DFT results

r²SCAN run on amorphous oxide of In and Zn in the atomic ratio 1:2, O atom (bonded to 3 In and 1 Zn; 2.94 Å from the defect) at an O vacancy holding two H (charge +2; as one H on metal and a hydroxyl; the missing O was bonded to 2 In and 2 Zn; nearest metals Zn at 1.9 Å, In at 2.0 Å, In at 2.3 Å, Zn at 3.0 Å and Zn at 3.5 Å) (remark: not checked against measurements; a learned potential made the glass; without the cell's charged background, about 0.2 eV higher per unit of positive charge; with the core hole its sign may differ) finished: initial-state chemical shift of the O 1s binding energy from its mean in the defect-free film = 0.15 eV, O 1s binding energy shift in the initial-state approximation, relative to the same atom without the defect = 0.23 eV
r²SCAN run on amorphous InGaZnO4 (cooled at 3 K/ps), O atom (bonded to 1 In, 1 Ga and 1 Zn; 2.88 Å from the defect) at an O vacancy holding one H (charge -1; as H on metal; the missing O was bonded to 1 In, 1 Ga and 1 Zn; nearest metals In at 1.7 Å, Ga at 1.8 Å, Zn at 2.1 Å, Zn at 2.8 Å and Ga at 3.1 Å) (remark: not checked against measurements; a learned potential made the glass; metals trap two of the electrons, and in HSE06 such forms are almost never as stable as charge +1; without the cell's charged background, about 0.2 eV higher per unit of positive charge; with the core hole its sign may differ) finished: initial-state chemical shift of the O 1s binding energy from its mean in the defect-free film = -0.14 eV, O 1s binding energy shift in the initial-state approximation, relative to the same atom without the defect = -0.17 eV